ordered Mg0.25Zn0.5Cd0.25Te0.25S0.25Se0.5 (Pm) | MS2 (remark: doubtful: it includes the strain energy of another functional's geometry) | energy relative to the composition-weighted average of MgZn$_2$CdS$_2$Se$_2$ and MgZn$_2$CdTe$_2$Se$_2$ in their Pm forms: 22.03 meV atom⁻¹